With r2SCAN+rVV10, we obtain for a sheet of HgSO4 [Pmn21] (1 layer) an electron affinity of 4.82 eV.
With hybrid DFT (HSE06), we obtain for the (001) facet of NaCl-type gallium nitride (12.8 Å film) a computed band gap of 1.17 eV. Experiment gives bulk GaN (P63mc) a band gap of 3.44 eV (direct).
With WC, we obtain for KMgZn3AsO3 [Amm2] (remark: doubtful: the cell and its end members may not have kept one structure) an energy of mixing from KZn4AsO3 and KMg4AsO3 in the P-6m2 structure of 8.257 meV/atom.
With DFT-PBEsol, we obtain for Hf-site Sc (ScHf) (site 2 of 3) in Hf5Zr [P-6m2] (1 in 20) a density of states within about 0.4 eV of the Fermi level of 0.886 states/eV per atom.
Calculations on ferroelectric lithium niobate [R3c] with DFT-PBEsol yield a computed smallest direct gap of 3.540 eV. In the lab, it shows a smallest direct gap of 3.8 eV (single crystal, optical absorption).
With DFT-PBEsol, we obtain for Al2GaB3N6 [Cm] a static dielectric constant of 10.3.
With r2SCAN+D3(BJ)-ATM, we obtain for ordered Hf0.5Zr1.5NbN3 [P-6m2] a formation energy of -1.72 eV/atom.
Calculations on PbSbAsO6 [P312] with DFT-PBEsol yield a volume of 13.7 Å³/atom.